DFT results

- Al$_{2}$NP (space group Pmc2$_{1}$, no. 26): DFT-PBEsol (remark: doubtful) total (electronic + ionic) dielectric constant 12.4
- ordered Zr$_{0.5}$Ti$_{0.5}$S$_{3}$ (space group Pm, no. 6), +5.4% shear strain between [010] and [001]: DD-RSH-CAM theoretical direct band gap 1.659 eV